Q: What does HSE06 give for CsSiS3 (space group P-1) (remark: doubtful: it includes the strain energy of another functional's geometry)?
A: The formation energy is -0.93 eV/atom.

Q: What does PBEsol+D3(BJ) give for C4H6Te4 (space group P2_1/c) (remark: doubtful: it includes the strain energy of another functional's geometry)?
A: The formation energy is 0.25 eV/atom.